compound & case & method & remark & result \\
\hline
bare Co(0001) & surface Co atom (bonded to 9 Co, and to S of the adsorbate; 0.1 Å above the adsorbate-free surface's top heavy atom; one of 3 alike) beside reacted EtSH (split into C2H5S (on Co) and H (on Co)), coverage 1.19 per nm² & r2SCAN ΔSCF on r2SCAN+rVV10 geometries & its lab check passed, but had no case like this; other products may be lower; about the mean of a spin-split line & ΔE$_{B}$(Co 2p3/2) relative to the substrate line -0.09 eV; initial-state Co 2p3/2 chemical shift referenced to the substrate signal -0.15 eV; final-state term of ΔE$_{B}$(Co 2p3/2) relative to the substrate peak 0.06 eV \\
adsorbate-free CoSi$_{2}$(111) cut to expose an intact Si-Co-Si sandwich layer & surface Co atom (bonded to 6 Si, and to C of the adsorbate; 0.5 Å below the adsorbate-free surface's top heavy atom) beside reacted CF2 (split into CF (on Co and Si) and F (on Si)), surface coverage 0.91 nm⁻² & r2SCAN ΔSCF on r2SCAN+rVV10 geometries & its lab check passed, but had no case like this; other products may be lower & ΔE$_{B}$(Co 2p3/2) relative to the substrate line -0.28 eV; initial-state Co 2p3/2 chemical shift referenced to the substrate signal -0.05 eV; final-state term of ΔE$_{B}$(Co 2p3/2) relative to the substrate peak -0.23 eV \\
bare (111)-oriented rhodium surface & Co atom (in C10H10Co2O4; bonded to 4 C and H, and to 2 Rh of the surface) of reacted dicobalt hexacarbonyl tert-butylacetylene (split into C10H10Co2O4 (on Rh) and 2 × CO (on Rh)), surface coverage 1.01 nm⁻² & PBEsol ΔSCF on r2SCAN+rVV10 geometries & not checked against measurements; other products may be lower; less sure for a transition metal in a compound & core-level Co 2p3/2 binding-energy shift (relative to Co bonded to 5 C and Co in gaseous CCTBA, after adding the adsorbate-free surface's work function) -2.67 eV \\
Si(100)-(2×1):H with H–Si–Si–H dimers & Co atom (in C5H5Co; bonded to 5 C, and to 3 Si of the surface) of the adsorbed product of the step Si-H* + CoCp2 → Si-Co(C5H5)* + CpH, surface coverage 0.85 nm⁻² & r2SCAN ΔSCF on r2SCAN+rVV10 geometries & not checked against measurements; the product may have lower forms; about the mean of a spin-split line; less sure for a transition metal in a compound & core-level Co 2p3/2 binding-energy shift (relative to Co bonded to 7 C in gaseous CoCp(CO)2) -2.71 eV; initial-state part of the Co 2p3/2 shift (relative to Co bonded to 7 C in gaseous CoCp(CO)2) -0.16 eV; final-state (screening) part of the Co 2p3/2 shift (relative to Co bonded to 7 C in gaseous CoCp(CO)2) -2.55 eV \\